DFT results

We ran LAK on r2SCAN geometries on a Ga atom (neighbours O at 1.83, 1.85, 1.86 and 1.90 Å; nearest metal Zn at 2.90 Å; 4.49 Å from the defect) at an O vacancy (charge +1; the missing O was bonded to 2 In, 1 Ga and 1 Zn; nearest metals In at 2.1 Å, Zn at 2.2 Å, In at 2.4 Å, Ga at 3.0 Å and Zn at 3.1 Å) in amorphous In-Ga-Zn oxide (In:Ga:Zn = 1:3:2) (remark: not checked against measurements; a learned potential made the glass; the isotropic part lacks core polarization; this form is never the stable one in HSE06) and found that its isotropic ⁶⁹Ga hyperfine interaction A_iso is 94.0 MHz, its smallest-magnitude ⁶⁹Ga A-tensor principal value is 91.0 MHz, its principal ⁶⁹Ga hyperfine coupling constant of intermediate magnitude is 91.0 MHz and its largest-magnitude principal value of the ⁶⁹Ga hyperfine tensor is 101 MHz.
We ran r2SCAN on a Ga atom (neighbours O at 1.81, 1.81 and 1.87 Å; nearest metal Ga at 3.14 Å; 1.75 Å from the defect) with the most spin in its sphere at an O vacancy (charge +1; the missing O was bonded to 3 Ga; nearest metals Ga at 1.7 Å, Ga at 2.1 Å, Ga at 2.4 Å, Ga at 3.4 Å and In at 3.6 Å) in a-InGaZnO (In:Ga:Zn = 1:4:1) (remark: not checked against measurements; a learned potential made the glass; this method's Ga and In couplings were 30 to 70% too small in two measured radicals; the isotropic part lacks core polarization; this form is never the stable one in HSE06) and found that its isotropic ⁶⁹Ga hyperfine interaction A_iso is 1032 MHz, its smallest-magnitude ⁶⁹Ga A-tensor principal value is 979 MHz, its principal ⁶⁹Ga hyperfine coupling constant of intermediate magnitude is 980 MHz and its largest-magnitude principal value of the ⁶⁹Ga hyperfine tensor is 1136 MHz.